DFT results

PBEsol on HSE06 geometries gives a W-for-Hf substitution complexed with a Sn-for-Hf substitution in monoclinic HfO2 [P2_1/c] (charge -1, spin 1/2, about C1 symmetry, nucleus: Hf with 7 O at 2.05 to 2.24 Å, 3.4 Å from the atom with the most spin) (remark: hardly checked against measurements for such a metal; this charge is never the stable one; may be spin-contaminated; the isotropic part lacks core polarization) a Hf-177 isotropic HFCC of 17.2 MHz and a dipolar ¹⁷⁷Hf hyperfine coupling constant T (A∥ = a_iso + 2T) of 0.55 MHz.